Calculated properties

With HSE06 ΔSCF, we obtain for an N atom (bonded to 2 Si at 1.73 Å and 1 Ga at 1.94 Å; 2.6 Å from the defect's centre; 1.2 Å into the amorphous Si3N4 from the interface at the Ga face (0001) of GaN) at an N vacancy (charge 0; spin moment 1 μB; 3.4 Å into the amorphous Si3N4 from the interface at the Ga face (0001) of GaN) in a stack of Si3N4/GaN stack with interfaces on the polar GaN faces (remark: atoms' shifts narrowly missed their lab check; one small model of the interface; the mean of any spin-split line; includes this model's interface dipole) a N 1s XPS peak shift towards higher binding energy from the mean peak position inside defect-free GaN of -0.35 eV.
Calculations on an N atom (bonded to 2 C) of gaseous N,N'-dimethylacetamidine (HMe-amd) (isolated molecule) with all-electron r²SCAN ΔSCF on r²SCAN+rVV10 geometries yield a ΔEB(N 1s) relative to N bound to 3 H in NH3(g) of -2.43 eV.
With r²SCAN ΔSCF on r²SCAN+rVV10 geometries, we obtain for an N atom (bonded to 2 C and Ti) of intact adsorbed Ti(NMe2)4 on W(110) (clean surface) (surface concentration Γ = 0.88 nm⁻²) (remark: not checked against measurements; at best metastable, as a reacted form is lower; the hole is probably overscreened in this small cell; a charge-transfer final state, so the main line may lie higher) a N 1s binding energy shift with respect to N bound to 2 C and one Ti in gas-phase TDMAT (work function of the adsorbate-free surface added) of 0.01 eV and a final-state (screening) part of the N 1s shift (relative to N bonded to 2 C and Ti in gaseous Ti(NMe2)4, after adding the adsorbate-free surface's work function) of -1.70 eV.
With PBEsol ΔSCF on r²SCAN geometries, we obtain for N at the O position adjacent to Si at the Y position in cubic yttrium sesquioxide (charge +2, on the Y site with 6 O at 2.25 to 2.33 Å, atom: N with 1 O at 1.60 Å, 1 Si at 1.74 Å and 2 Y at 2.41 to 3.05 Å, part of the defect) (remark: such values missed their lab check) a ΔEB(N 1s) relative to N_O (q = -1) of 4.10 eV.
With PBEsol ΔSCF on r²SCAN+rVV10 geometries, we obtain for an N atom (in C8H24N4Ta; bonded to 2 C and Ta, and to Al of the surface; one of 2 alike) of reacted Ta(NMe2)5 (split into C8H24N4Ta (on Al and N) and C2H6N (on Al)) on clean AlN(10-10) surface (surface concentration Γ = 0.59 nm⁻²) (remark: not checked against measurements; other products may be lower) a N 1s core-level shift vs. N bonded to 2 C and Ta in gas-phase Ta(NMe2)5, averaged over 5 such atoms of 1.23 eV.
Calculations on an N atom (bonded to 2 C and Hf; one of 2 alike) of intact adsorbed Hf(NMe2)4 on bare β-Si3N4 (10-10) surface (surface concentration Γ = 0.76 nm⁻²) with HSE06 ΔSCF on r²SCAN+rVV10 geometries (remark: not checked against measurements; at best metastable, as a reacted form is lower; a bond of the surface opens) yield a N 1s core-level shift with respect to N bound to 2 C and Hf in gas-phase Hf(NMe2)4 of 1.56 eV.
With HSE06 ΔSCF on r²SCAN+rVV10 geometries, we obtain for an N atom (in C6H18N3Ti; bonded to 2 C and Ti, and to Si of the surface) of the adsorbed product of the step Ti(NMe2)4 → Ti(NMe2)3* + NMe2* on bare Si(100), with buckled dimers (p(2×2)) (coverage 0.85 per nm²) (remark: not checked against measurements; the product may have lower forms) a N 1s core-level shift (CLS) referenced to N bonded to 2 C and Ti in a free Ti(NMe2)4 molecule of 1.77 eV.
With r²SCAN ΔSCF on r²SCAN+rVV10 geometries, we obtain for an N atom (in C2H6N; bonded to 2 C, and to Si of the surface) of reacted Sn(NMe2)4 (split into C6H18N3Sn (on Ni and Si) and C2H6N (on Si)) on clean (010)-oriented NiSi surface (Pnma convention, b shorter than a and c) (surface concentration Γ = 0.44 nm⁻²) (remark: not checked against measurements; the thin slab distorts; the surface is metastable, as it has a lower form; other products may be lower) a Fermi-referenced nitrogen 1s binding energy plus the adsorbate-free surface's work function, minus the 1s binding energy of nitrogen bonded to 2 C and Sn in gaseous Sn(NMe2)4 of -0.41 eV, a N 1s initial-state CLS (vs. N bonded to 2 C and Sn in gas-phase TDMASn, adsorbate-free surface work function added) of 1.53 eV and a final-state (screening) part of the N 1s shift (relative to N bonded to 2 C and Sn in gaseous Sn(NMe2)4, after adding the adsorbate-free surface's work function) of -1.94 eV.
With all-electron r²SCAN ΔSCF on r²SCAN+rVV10 geometries, we obtain for an N atom (bonded to H and 2 C) of gaseous diethylamine (HNEt2) (isolated molecule) a ΔEB(N 1s) relative to N bound to 3 H in NH3(g) of -1.07 eV.
With PBEsol ΔSCF on r²SCAN geometries, we obtain for a B-on-N antisite adjacent to a N-on-B antisite in h-boron nitride (at the measured lattice, charge 0, atom: N with 2 B at 1.34 to 1.47 Å and 1 N at 1.43 Å, part of the defect) (remark: such values missed their lab check) a N 1s core-level shift relative to the perfect crystal of 1.07 eV.
Calculations on an N atom (in C6H4N3; bonded to C and N, and to Hf of the surface) of reacted benzotriazole (split into C6H4N3 (on Hf) and H (on O)) on clean m-HfO2(-111) (surface concentration Γ = 0.76 nm⁻²) with HSE06 ΔSCF on r²SCAN+rVV10 geometries (remark: not checked against measurements; other products may be lower) yield a core-level N 1s binding-energy shift (relative to N bonded to N and C in gaseous benzotriazole) of -0.82 eV.
With r²SCAN ΔSCF on r²SCAN+rVV10 geometries, we obtain for an N atom (bonded to 2 C, and to Ta of the surface) of intact adsorbed pyridine on amorphous Ta2O5 with 4.7 OH groups/nm² (surface concentration Γ = 0.79 nm⁻²) (remark: not checked against measurements; one small patch, and a learned potential made the glass; the surface is metastable, as it has a lower form) a N 1s CLS relative to N bonded to 2 C in gas-phase pyridine of -0.20 eV, an initial-state part of the N 1s shift (relative to N bonded to 2 C in gaseous pyridine) of 1.33 eV and a final-state (screening) part of the N 1s shift (relative to N bonded to 2 C in gaseous pyridine) of -1.53 eV.